Simulation summary

GaAs [F-43m], O interstitial at the As core of the vacancy-type Frank partial, b = 1/3⟨111⟩, line direction ⟨110⟩, stacking fault on (111), lowest-energy core structure found, one defect per 16.0 Å of dislocation line by r²SCAN (remark: not checked against measurements) -> charge transition level ε(+2/0) at the dislocation core, relative to the bulk VBM 0.23 eV
SiC [F-43m], B_C at the Si core of the 90° Shockley partial dislocation, Burgers vector 1/6⟨112⟩, line along ⟨110⟩, glide plane (111), core structure: glide set, with the double-period reconstruction, one defect per 12.3 Å of line by r²SCAN (remark: not checked against measurements) -> charge transition level ε(+1/-1) at the dislocation core, relative to the bulk VBM 1.12 eV, charge transition level ε(+1/0) in the bulk, relative to the VBM 0.03 eV, charge transition level ε(0/-1) in the bulk, relative to the VBM 0.42 eV
InP [F-43m], Si_P at the P core of the 30° Shockley partial dislocation, Burgers vector 1/6⟨112⟩, line along ⟨110⟩, glide plane (111), core structure: glide set, with its core atoms paired along the line, one defect per 16.7 Å of line by r²SCAN (remark: not checked against measurements) -> charge transition level ε(0/-1) in the bulk, relative to the VBM 0.08 eV
GaN [P6_3mc], Se_N at an (a+c)-type threading mixed dislocation, b = (1/3)⟨11-23⟩, u = [0001], gliding on (1-100), lowest-energy core of those found, linear defect density 1/(10.4 Å) by r²SCAN (remark: not checked against measurements) -> charge transition level ε(+2/+1) at the dislocation core, relative to the bulk VBM 0.55 eV, charge transition level ε(+1/0) at the dislocation core, relative to the bulk VBM 1.05 eV, charge transition level ε(0/-1) at the dislocation core, relative to the bulk VBM 1.69 eV
AlN [P6_3mc], P substituting for N at a c-type threading screw dislocation (TSD), Burgers vector b = [0001], ξ ∥ [0001], most stable core structure found, defect spacing of 10.0 Å along the dislocation line by r²SCAN (remark: not checked against measurements) -> charge transition level ε(+2/0) at the dislocation core, relative to the bulk VBM 2.00 eV, charge transition level ε(+1/0) in the bulk, relative to the VBM 0.46 eV
Si [Fd-3m], Zr_i at the interstitial-type Frank partial, Burgers vector 1/3⟨111⟩, line along ⟨110⟩, fault plane (111), core structure: 5/7 ring, with every atom fourfold, one defect per 15.4 Å of line by r²SCAN (remark: not checked against measurements) -> charge transition level ε(+1/0) at the dislocation core, relative to the bulk VBM 0.25 eV, charge transition level ε(+1/0) in the bulk, relative to the VBM 0.64 eV, charge transition level ε(0/-1) in the bulk, relative to the VBM 0.70 eV